According to vdW-DF-C09, Cu4Zn5 (I4/mmm) has a density of states within about 0.2 eV of the Fermi level of 0.209 states/eV per atom.
At the r2SCAN level, Nb3Sb2 (R-3m) (at 2 GPa) shows a density of states within about 0.2 eV of the Fermi level of 0.652 states/eV per atom.
According to r2SCAN, the Mo-Cu compound MoCu3 (Pm-3n) has a density of states within about 0.2 eV of the Fermi level of 0.282 states/eV per atom, a spin polarisation near the Fermi level of 60.36 %, a largest spin moment on one atom of 2.256 μB and an energy relative to the Pmmn structure of 154.4 meV/atom.
According to PBEsol, the Pt-Co-Al compound Pt4CoAl5 (P4/mmm) has a density of states within about 0.2 eV of the Fermi level of 0.381 states/eV per atom, a spin polarisation near the Fermi level of 1.83 % and a largest spin moment on one atom of 0.688 μB.
At the r2SCAN level, the Mg-La-Ag-Zn compound MgLa4Ag2Zn (R-3m) (uniaxial [0001] strain of +0.5%) shows a density of states within about 0.2 eV of the Fermi level of 1.038 states/eV per atom, an energy relative to the unstrained cell of 0.126 meV/atom and a uniaxial stress, positive in tension of 0.320 GPa.
According to r2SCAN-L, the Ti-Co-Ag compound Ti6CoAg (I4/mmm) has a density of states within about 0.2 eV of the Fermi level of 1.116 states/eV per atom.
According to LDA (VWN), Lu6PdIn2 (P-62m) has a density of states within about 0.2 eV of the Fermi level of 1.317 states/eV per atom.
At the PBEsol level, a 2D sheet of magnesium dodecaboride (MgB12) (remark: doubtful) shows a density of states within about 0.2 eV of the Fermi level of 0.518 states/eV per atom.